Zn3HgS4 (P3m1, no. 156), (0001) biaxial strain, ε = -2% | DFT (r2SCAN) | lowest q = 0 optical phonon frequency ν_opt (minus sign if imaginary): 27.13 1/cm
RhMnCaP2 (I-4m2, no. 119) | MACE-MPA-0 (machine-learned potential) | lowest q = 0 optical phonon frequency ν_opt (minus sign if imaginary): 144.1 1/cm
CoNiZrHf (F-43m, no. 216) | DFT-PBEsol | lowest q = 0 optical phonon frequency ν_opt (minus sign if imaginary): 81.50 1/cm
Pb2Cd3SnSe6 (P3m1) | PET-OMAD-S (machine-learned potential) | lowest q = 0 optical phonon frequency ν_opt (minus sign if imaginary): 26.70 1/cm
perovskite-type Mn4C (Pm-3m, no. 221) | DFT-PBEsol (remark: doubtful) | lowest q = 0 optical phonon frequency ν_opt (minus sign if imaginary): 167.9 1/cm
TiAuIn2 (P4/mmm) | MACE-MPA-0 (machine-learned potential) | lowest q = 0 optical phonon frequency ν_opt (minus sign if imaginary): 46.88 1/cm
RuPt2CoFe6 (P4mm, no. 99) | SevenNet-0 (machine-learned potential) | lowest q = 0 optical phonon frequency ν_opt (minus sign if imaginary): 45.86 1/cm
C4H10N2S4 (P2_1/c, no. 14), at 6 GPa | rVV10 | lowest q = 0 optical phonon frequency ν_opt (minus sign if imaginary): 55.37 1/cm